Calculated properties

the reaction Ru(C2H5)Cp(CO)2* → Ru(CH3CH)Cp(CO)2* + H* on Ru(10-15) precovered with 4.1 C2H5 per nm² (1.69 nm² cell) was studied in r2SCAN+rVV10//rev-vdW-DF2 (remark: the same calculation in rev-vdW-DF2 missed its lab check on clean surfaces' barriers), where its activation barrier from the adsorbed reactant equals 0.05 eV.
Within rev-vdW-DF2, the reaction N2H4* → NH2NH* + H* on Mo(321) precovered with 1.2 C6H6 per nm² (1.67 nm² cell) (remark: this method missed its lab check on clean surfaces' barriers) is found to have an activation barrier from the adsorbed reactant of 0.53 eV and a reverse activation barrier from the separately adsorbed products of 1.70 eV.